Simulation summary

a free-standing (101) film of 8 cation layers cut from polar orthorhombic (Pca21) ZrO2 (polar axis c, with 4 H2O taken up on each face and 1 × (H⁺ taken off on the positive face and H⁺ added on the negative face) per 37 Å² cell) was studied in r2SCAN+rVV10 (remark: not checked against measurements), where its CN_eff (cation layer 7 from the polarization's positive face) equals 6.7 and its CN_eff (cation layer 8 from the polarization's positive face) equals 6.6.